We ran DFT-PBEsol on Ga2 O7 Si2 [C2/m] (remark: doubtful: two programs disagree under PBEsol) and found that its static k value is 17.2.

When Mg1 O2 Zn1 [Pmmn] is calculated with DFT-PBEsol (remark: doubtful: two programs disagree under PBEsol), the static k value is 16.0.